First-principles data

With ωB97M-V//ωB97X-D3(BJ), we obtain for the gas-phase dissociative electron attachment e⁻ + Sn(SMe)4 → Sn(SMe)3 + SMe⁻ (remark: not checked against measurements) a thermochemical threshold energy at 0 K of 1.02 eV.
Calculations on the gas-phase dissociative ionization e⁻ + SiMe2(SMe) → SiMe(SMe)⁺ + CH3 + 2 e⁻ with ωB97M-V//ωB97X-D3(BJ) (remark: not checked against measurements) yield a thermochemical threshold energy at 0 K of 10.03 eV.
Calculations on the electron-attachment-induced fragmentation of vapor-phase RuCl₂Br₂ into RuClBr₂⁻ and neutral Cl with r²SCAN-D4//ωB97X-D3(BJ) (remark: not checked against measurements) yield a thermochemical threshold energy at 0 K of -0.75 eV.
With r²SCAN-D4//ωB97X-D3(BJ), we obtain for the gas-phase dissociative ionization e⁻ + InH3(PMe3) → InH2(PMe3) + H⁺ + 2 e⁻ (remark: not checked against measurements) a thermochemical threshold energy at 0 K of 16.61 eV.
With ωB97M-V//ωB97X-D3(BJ), we obtain for the O⁻ + Ir channel in DEA to gaseous IrO (remark: not checked against measurements; includes a large, rough spin-orbit shift; a ground state's spin is unsure) a thermochemical threshold energy at 0 K of 3.07 eV.
With ωB97M-V//ωB97X-D3(BJ), we obtain for the gas-phase dissociative electron attachment e⁻ + HfBr(NMe2)2 → Hf(NMe2)2⁻ + Br (remark: not checked against measurements) a thermochemical threshold energy at 0 K of 4.48 eV.
With PBE0-D3(BJ)//ωB97X-D3(BJ), we obtain for the gas-phase dissociative ionization e⁻ + Si(NMe2)(OEt) → Si(OEt) + NMe2⁺ + 2 e⁻ (remark: not checked against measurements; a ground state's spin is unsure; the ion is taken intact, though it has a lower isomer) a thermochemical threshold energy at 0 K of 12.49 eV.
Calculations on the gas-phase dissociative electron attachment e⁻ + TiCl(NMe2)2 → Ti(NMe2)2 + Cl⁻ with r²SCAN-D4//ωB97X-D3(BJ) (remark: not checked against measurements) yield a thermochemical threshold energy at 0 K of 1.56 eV.
Calculations on the gas-phase dissociative ionization e⁻ + SiPhCl2 → SiCl2⁺ + Ph + 2 e⁻ with PBE0-D3(BJ)//ωB97X-D3(BJ) (remark: not checked against measurements) yield a thermochemical threshold energy at 0 K of 12.04 eV.
With r²SCAN-D4//ωB97X-D3(BJ), we obtain for the gas-phase dissociative ionization e⁻ + GeCl3(OSiMe3) → GeCl3 + OSiMe3⁺ (rearranged) + 2 e⁻ (remark: not checked against measurements) a thermochemical threshold energy at 0 K of 10.28 eV.
Calculations on the gas-phase dissociative electron attachment e⁻ + AlMe2(OPh) → AlMe2 + OPh⁻ with B2GP-PLYP-D3(BJ)//ωB97X-D3(BJ) (remark: not checked against measurements) yield a thermochemical threshold energy at 0 K of 2.16 eV.
With r²SCAN-D4//ωB97X-D3(BJ), we obtain for the gas-phase dissociative ionization e⁻ + GeF(NH2)2 → GeF(NH2)⁺ + NH2 + 2 e⁻ (remark: not checked against measurements) a thermochemical threshold energy at 0 K of 10.97 eV.